First-principles data

an O vacancy with 2 N in place of 2 O beside it near the interface of Al2SiO5 on GaN(0001) (0.8 Å from the Ga-face GaN (0001) interface (interface 1) into the amorphous Al₂SiO₅) was studied in HSE06 (remark: one site in one model; shallow levels aren't counted; involves a charge at which two N have bonded as N2 or its anion; the defect moves or rebonds away from this site; includes a wider rearrangement of the stack; its depth differs with its charge), where its stable charge with the Fermi level at the VBM of GaN equals 4 e and its stable charge with the Fermi level at the CBM of GaN equals -2 e.
Within TASK, the oxygen-vacancy–fluorine complex near the interface of SiO₂-capped GaN(11̄00) (0.7 Å into the a-SiO₂ from interface 1) (remark: one site in one model; shallow levels aren't counted) is found to have a stable charge with the Fermi level at the VBM of GaN of 1 e and a stable charge with the Fermi level at the CBM of GaN of -1 e.